With r²SCAN, we obtain for LuPtSi [Pnma] a magnetic moment per atom of 0.00 μB per atom.
With r²SCAN, we obtain for Th$_{6}$Si$_{5}$Te$_{3}$ [R-3m] a formation energy from the elements of -1.03 eV atom⁻¹.
With r²SCAN, we obtain for Lu$_{2}$IrHg [P4/mmm] a calculated E$_{g}$ of 0.00 eV.
With r²SCAN, we obtain for Na2Sr2Hg [P4/mmm] a magnetic moment per atom of 0.00 μB per atom.
Calculations on Na$_{2}$TlBi [Pmmn] with r²SCAN yield a theoretical density of 6.75 g cm⁻³, a signed distance to the hull of all other phases (positive above) of -31 meV atom⁻¹ and a cohesive energy of the solid of 2.01 eV atom⁻¹.
With r2SCAN+rVV10, we obtain for NaAuTe2 [P21/c] a magnetic moment per atom of 0.00 μB per atom.
Calculations on Ti$_{3}$Ni$_{16}$Ru$_{4}$P$_{6}$ [Cm] with r²SCAN yield a magnetic moment per atom of 0.00 μB per atom.
With anisotropic Eliashberg theory in PBEsol, we obtain for Sc3PbC [Pm-3m] a T$_{c}$ obtained by solving the anisotropic Eliashberg equations of 0.0 K.
With HSE06, we obtain for Rb$_{2}$NaGaSb$_{2}$ [Ibam] a calculated E$_{g}$ of 1.27 eV.
With r2SCAN+rVV10, we obtain for MgInGaTe$_{4}$ [I-4] a volume of 33.3 Å³/atom.
With r2SCAN+rVV10, we obtain for BiSBr [P3m1] a magnetic moment per atom of 0.00 μB per atom.
Calculations on LuSbTe [P4/nmm] with r2SCAN+rVV10 yield a magnetic moment per atom of 0.00 μB per atom.
With r²SCAN, we obtain for Cd2Ge3O8 [C2/m] a theoretical density of 6.41 g cm⁻³, a signed distance to the hull of all other phases (positive above) of -4 meV atom⁻¹ and a cohesive energy of the solid of 4.50 eV atom⁻¹.
Calculations on Ga$_{2}$S$_{3}$ [Cmc2$_{1}$] with r2SCAN+rVV10 yield a magnetic moment per atom of 0.00 μB per atom.
With r2SCAN+rVV10, we obtain for Li$_{2}$ThCl$_{6}$ [P312] a formation energy from the elements of -2.33 eV atom⁻¹.
With r²SCAN, we obtain for TaC [R-3m] a theoretical density of 14.45 g cm⁻³, a signed distance to the hull of all other phases (positive above) of 57 meV atom⁻¹, a cohesive energy of the solid of 8.42 eV atom⁻¹ and a DOS at the Fermi level of 0.40 per eV per atom. In the lab, TaC (NaCl type, Fm-3m) shows a cohesive energy of 8.49 eV per atom. In the lab, TaC (cubic, Fm-3m) shows a density of 14.65 g/cm³ (single crystal, 298 K).
With r²SCAN, we obtain for BaSi [Cmcm] a theoretical density of 4.34 g cm⁻³, a signed distance to the hull of all other phases (positive above) of -30 meV atom⁻¹, a cohesive energy of the solid of 3.88 eV atom⁻¹ and a DOS at the Fermi level of 0.24 per eV per atom. Experimentally, it has a density of 4.433 g/cm³ (X-ray).
Calculations on NaSnAs [Pca2$_{1}$] with r²SCAN yield an electron density-of-states effective mass of 1.11 mₑ, an effective electron mass m$_{n}$* in the direction of lowest mass of 0.23 mₑ, a largest principal value of the conduction-band effective mass tensor of 0.97 mₑ, an energy separation to the next conduction band at the CBM of 0.15 eV, a hole DOS mass of 1.48 mₑ and a m$_{h}$* along the lightest direction of 0.69 mₑ.
With GGA-PBEsol, we obtain for Cs$_{4}$(N$_{3}$)$_{3}$I [Im-3] a theoretical density of 3.82 g cm⁻³.
With r²SCAN, we obtain for LaBiO$_{2}$Se [I4mm] a volume of 19.6 Å³/atom.
With r²SCAN, we obtain for BaMg2Al2 [I4/mmm] a calculated E$_{g}$ of 0.00 eV.
With r²SCAN, we obtain for K$_{4}$MgCl$_{6}$ [R-3c] (temperature: 300) a LTC in the direction of easiest heat flow at 300 K from the phonon Boltzmann equation at the r2SCAN level of 0.80 W m-1 K-1, a mean κ$_{lat}$ at 300 K with no phonon–isotope scattering (r2SCAN phonon BTE) of 0.65 W m-1 K-1, a 4ph scattering rate Γ$_{4ph}$ normalised by the total rate for heat-carrying modes at 300 K (BTE with r2SCAN force constants) of 14 % and a mean free path above which phonons carry half of the heat at 300 K (Boltzmann transport, r²SCAN) of 6.5 nm.
Calculations on VOBr$_{2}$ [Immm] with r2SCAN+rVV10 yield a hole effective mass in the heaviest direction of 5.91 mₑ, a vertical energy spacing from the valence band edge to the next band below of 0.62 eV, a smallest vertical gap to the next band up among states near the conduction band edge of 0.05 eV and a closest approach in energy of the top valence band to the next lower band around the VBM of 0.37 eV.
With LDA, we obtain for TaWAs$_{4}$ [Cm] a volume of 16.8 Å³/atom.